Calculated properties

Li<sub>6</sub>Ca<sub>3</sub>MgP<sub>2</sub>N<sub>8</sub> (P1) by r2SCAN -> net moment 0.00 μB/atom
Na<sub>4</sub>O(OH)<sub>2</sub> (I4/mmm) by r2SCAN+rVV10 -> shear modulus 12 GPa, Young's modulus 29 GPa